Compound, Symmetry, System, Theory, γ_surf [J/m²]
Pt5ZnP, "P4/mmm, no. 123", "(100) slab, top layer a half layer of Pt2Zn, then Pt3P", r2SCAN meta-GGA, 1.93
Ru6ZnSi5, "Immm, no. 71", "(011) slab, top layer a half layer of Zn, then Ru", r2SCAN meta-GGA, 2.33
Ca2V2O7(O2), "C2/c, no. 15", "(11-1) slab, top layer Ca, then 2 O", r2SCAN meta-GGA, 0.51
monoclinic MnC2O4·2H2O, -, "(001) slab, top layer 2 O, then CH2", r²SCAN+U+rVV10, 0.32
ZnBeSe2, Pmc21, "(010) surface, ending in ZnSe over Be", r2SCAN meta-GGA, 0.47
DyZn2, Imma, "(001) surface, ending in 2 Zn over Dy", r2SCAN meta-GGA, 1.49
BaSc2Bi2S, "P4/mmm, no. 123", "(100) slab, top layer a half layer of BaScS, then ScBi2", r²SCAN+rVV10, 0.84
V2O(PO4), "I41/amd, no. 141", "(110) slab, top layer a half layer of V2O4, then OP, V2O4 and OP", r2SCAN meta-GGA, 1.69
YbCuW2O8, "P2/c, no. 13", "(011) slab, top layer a half layer of O, then CuO", r2SCAN meta-GGA, 0.84
La2CoFeO6, R-3, "(10-11) surface, ending in half a plane of Co over O", r²SCAN+U, 1.70
In8IrO8, "Fm-3m, no. 225", "(331) slab, top layer O, then a half layer of In, O, 2 O, a half layer of In and Ir", r2SCAN meta-GGA, 0.71
Zr2Ni2Sn, "P4/mbm, no. 127", "(110) slab, top layer a half layer of Sn, then Zr", r2SCAN meta-GGA, 1.83
Zn(NO3)2·2H2O, "P21/c, no. 14", "(010) slab, top layer O, then O, N, H, a half layer of O, H and Zn", r²SCAN+rVV10, 0.35
Ti2CoPd, "P4/mmm, no. 123", "(102) slab, top layer Ti2CoPd, then Ti2CoPd", r2SCAN meta-GGA, 1.82
CoPd2Pt, "P4mm, no. 99", "(100) slab, top layer a half layer of PdPt, then CoPd", r2SCAN meta-GGA, 1.88
Li2AuSn2, "I41/amd, no. 141", "(103) slab, top layer Li, then Li and AuSn2", r2SCAN meta-GGA, 0.66
MgNiO3, Pnma, "(100) surface, ending in 2 O over Mg", r²SCAN+U, 1.75
silver plumbite, "C2/c, no. 15", "(31-2) slab, top layer a half layer of Ag, then O", r2SCAN meta-GGA, 0.46
Zn5TeSe4, "I-4m2, no. 119", "(1110) slab, top layer Zn5TeSe4, then Zn5TeSe4", r2SCAN meta-GGA, 0.38
AuScO2, "R-3m, no. 166", "(11-20) slab, top layer AuScO2, then AuScO2", r2SCAN meta-GGA, 1.14
BiRhS, P213, "(100) surface, ending in BiS over Rh", r2SCAN meta-GGA, 0.87
Nb4NiSi, "P4/mcc, no. 124", "(101) slab, top layer 2 Nb, then NiSi", r2SCAN meta-GGA, 2.58
Cs2HgO2, "I4/mmm, no. 139", "(110) slab, top layer Cs2HgO2, then Cs2HgO2", r²SCAN+rVV10, 0.24
Zr2TaC2, "C2/c, no. 15", "(010) slab, top layer Zr, then ZrC2", r2SCAN meta-GGA, 2.66